Crystal & Space group & System & Theory & Remark & Result & observed \\
\hline
Hf$_{3}$ZrO$_{8}$ & Amm2, #38 & neutral missing O atom ($\mathrm{v_{O}}$) (site 6 of 6), cell size N$_{atoms}$ = 24 & DFT (PBE) & - & largest shift of a host atom 0.087 Å & - \\
Pb$_{6}$S$_{5}$Se & C2/m, #12 & - & DFT (PBEsol) & - & volume 26.1 Å³ per atom & - \\
TaWSe$_{2}$Te$_{2}$ & P3m1, #156 & Br replacing Se ($\mathrm{Br_{Se}}$) (next to 3 Ta), (0001)-oriented, in-plane biaxial strain of +2%, 1 of 8 sites doped & rev-vdW-DF2 & - & lattice constant a 3.557 Å; lattice constant c 13.48 Å; mean distance from the doped site to its 3 nearest neighbours 2.760 Å; change in volume per atom 0.275 % & - \\
1T-TaS2 & P-3m1 & sheet, 2 layers & WC & - & computed band gap 0.00 eV & - \\
Cd$_{2}$PCl & - & (11$\bar{2}$0) surface slab, about 9 Å thick, orientation given in the ordered crystal's axes, with antimony in place of the outermost phosphorus & r²SCAN+D3(BJ) & - & ionization energy 5.22 eV & - \\
InGaC$_{3}$N$_{6}$ & R3c, #161 & - & DFT (PBEsol) & - & formation energy 0.00 eV per atom & - \\
Be$_{12}$Pt & I4/mmm, #139 & neutral missing Be atom ($\mathrm{v_{Be}}$) (site 2 of 3), Pt-rich case, periodic cell with 52 atoms & DFT (PBE) & - & formation energy 0.15 eV & - \\
simple cubic Ge & Pm-3m & Sn substituting for Ge, 1 in 32 & DFT (PBEsol) & - & density of states within about 0.4 eV of the Fermi level 0.465 states/eV per atom & - \\
gupeiite (Fe$_{3}$Si) & - & - & PW91 & - & magnetic moment 1.25 μB per atom & saturation moment per atom = 1.15 μB (D0_3, polycrystal, 300 K, MPMS magnetometry) \\
MnFe2 & Fmmm & (001) surface, 18.1 Å film & r2SCAN meta-GGA & doubtful & magnetic moment 2.10 μB per atom & - \\
Sn2GeSi7 & Imm2 & neutral Ge-on-Si antisite (site 4 of 7), 30-atom cell, from the pure elements & r2SCAN meta-GGA & - & formation energy -0.02 eV & - \\
NaHg$_{2}$SI & P4/mmm, #123 & - & DFT (PBE) & doubtful: the cell and its end members may not have kept one structure & energy of mixing from Na3SI and Hg3SI in the Pm-3m structure -63.41 meV/atom & - \\